rutile TiO2 (#136), hydrogen in an interstitial position neighboring aluminum substituting for titanium (H_{i}–Al_{Ti}), charge 0, C1 symmetry, local vibrational mode: the highest of 2, mainly a stretch of O-H
functional: r2SCAN meta-GGA
remark: the perfect host has unstable modes in r2SCAN
anharmonic fundamental wavenumber without mode coupling: 3355 cm-1
ν_anh(0→2): 6496 cm-1
anharmonic fundamental frequency with H replaced by D: 2481 cm-1
anharmonic H/D frequency ratio: 1.352
relative anharmonic shift from the harmonic wavenumber: -5.5 %

TiSi2 (#63), lithium diffusing by the vacancy mechanism, Si-site substitution plus Si vacancy, a < c < b cell convention
functional: r2SCAN meta-GGA
net Bader charge of the Li atom in the transition state: 0.83 e
local magnetic moment on Li in the transition state: 0 Bohr magnetons
relaxation volume at the saddle point: -3.8 Å³
nearest lithium-silicon distance at the transition state: 2.46 Å
nearest lithium-titanium distance at the transition state: 2.70 Å

bare p(2×2) buckled-dimer (100) surface of silicon modified by adding 6.8 HBr per square nanometer, recoil ejection of Br from the surface, T = 0 K, cell area A = 1.18 nm², outward recoil ⊥ surface, outermost Br bound to 1 surface Si
functional: r2SCAN+rVV10 on r2SCAN geometries
remark: the same calculation in r2SCAN missed its lab check on differences between elements' cohesive energies
neutral Br removal energy at frozen geometry: 3.99 eV

a shorted capacitor of wurtzite Al0.67Sc0.33N (0001) between Mo(110) electrodes, 8 cation planes thick, ordered alloy with zigzag chains of the rarer cation, bcc Mo strained to fit the film, abrupt single-domain model, with Pt in place of the metal of the electrode's first plane at its top interface, polarized toward the top interface
functional: RPBE on r2SCAN+rVV10 geometries
remark: not checked against measurements; an electrode reconstructed
electric field in the film perpendicular to the interfaces (positive in the polarisation direction): 3.1 MV/cm